HT-GePtTi (Pnma), (001) biaxial strain, ε = -1.5% / r2SCAN / longest center-to-vertex distance in the Pt coordination polyhedron 3.087 Å / relative change in the (001) interplanar spacing 1.307 %
intermetallic NbCr₅ (Cmmm) / HSE06 / calculated electronic band gap 0.0 eV
K₂SeSnTe (P2₁/m) / r2SCANh / calculated smallest direct gap 1.684 eV
intermetallic ZrTiCu (P4/nmm) / PBEsol / V/N 17 Å3/atom
intermetallic MnIrPt₆ (I4/mmm), +2.4% biaxial strain parallel to (001), zero out-of-plane strain / r2SCAN+rVV10 / calculated electronic band gap 0.0 eV
MgTiCdGa (Pmmm), -0.5% biaxial strain in the (010) plane / LDA / V/N 17 Å3/atom
SSe₉Ta₄Ti (R3m) / rVV10 / calculated electronic band gap 0.0 eV
Ba2HfOS3 (Immm) / AM05 / polycrystalline shear modulus in the Voigt-Reuss-Hill approximation 36.22 GPa / E_VRH 93.81 GPa / VRH Poisson's ratio 0.295 / polycrystalline longitudinal elastic wave velocity v_l 4.691 km s⁻¹ / isotropic aggregate V_S 2.529 km s⁻¹
In3VO7 (R3m) / HSE06 / calculated smallest direct gap 4.376 eV
CdSnSb₂ (cadmium tin antimonide) (Amm2) / PBEsol / formation energy from the elements 0.0 eV per atom
FeRu5Sn6 (C2/m) / SevenNet-l3i5 (machine-learned potential) / V/N 20 Å3/atom
GeI3 (R-3), -1.5% biaxial strain in the (10-10) plane / HSE06+D3 / V/N 46 Å3/atom
intermetallic Ir₄CoAl₅ (P4/mmm) / SevenNet-0 (machine-learned potential) / bulk modulus B 193 GPa
intermetallic LaAu₂Li₂ (I4/mmm), (001) biaxial strain, ε = -1.6% / HISS+SOC / V/N 21 Å3/atom
intermetallic LaY₄Cd₅ (P4/mmm) / PBEsol / mean density of states in a window of roughly ±0.2 eV centred on E_F 1.211 states/eV per atom
LaCoSi (lanthanum cobalt silicide) (P4/nmm) / PBEsol / density ρ 6.545 g/cm^3 / average distance from each atom to its closest neighbor 2.540 Å / a-axis length 3.999 Å / cell length c 7.167 Å / mean distance between the lanthanum site and the 8 closest atoms 3.022 Å [experiment: a = 4.069, c = 7.18 Å (PbFCl type)]
GaTaO₄ (gallium tantalum oxide) (Pnc2) / AM05 (remark: doubtful: it includes the strain energy of another functional's geometry) / energy relative to the P2/c ordering 23.61 meV per atom
S₂Se₃TeW₃ (Cm), +4.5% [100]/[010] shear strain / rev-vdW-DF2 / photon energy at which the absorption coefficient reaches 10 μm⁻¹ 1.717 eV / optical reflectivity at a wavelength of 589 nm 44.23 % / refractive index at 589 nm 4.755 / extinction coefficient at 589 nm 0.990 / refractive index at 193 nm 1.785 / extinction coefficient at 193 nm 2.382
La₂Mn₂O₅ (lanthanum manganese oxide) (Pbam), +4.5% [001]/[010] shear strain / PBEsol / maximum site-projected spin moment 2.929 Bohr magnetons / strain-induced change in total energy 4.430 meV per atom / shear component of the stress tensor 2.608 GPa
AlBN₄Sc₂ (Pm) / PBEsol / calculated smallest direct gap 2.078 eV
Sr2AgAuO4 (C2/m) / SevenNet-l3i5 (machine-learned potential) (remark: without LO-TO splitting) / highest Γ-point phonon frequency 542 cm⁻¹
intermetallic Mg₅RhZn (P4/mmm) / HSE06 / mean density of states in a window of roughly ±0.2 eV centred on E_F 0.370 states/eV per atom
As₂Bi₃Ga₃In₂ (Imm2), lattice parameters set to In₂Ga₃As₂Sb₃ values / r2SCAN / average distance from each atom to its closest neighbor 2.613 Å / mean distance between the bismuth site and the 4 closest atoms 2.719 Å
BaBi₂Sc₂O₇ (barium bismuth scandium oxide) (R32) / MACE-MPA-0 (machine-learned potential) / formation energy from the elements -2.5 eV per atom